First-principles data

GdMgZn₂ (space group Fm-3m) by DFT-r2SCAN → net magnetization 0.00 μB/atom
TiRuAs (space group Ima2) by DFT-r2SCAN → net magnetization 0.10 μB/atom
MnRuIr₆ (space group P-6m2) by DFT-r2SCAN → net magnetization 0.00 μB/atom
CsFeScS₃ (space group Cmcm) by DFT-r2SCAN → net magnetization 0.00 μB/atom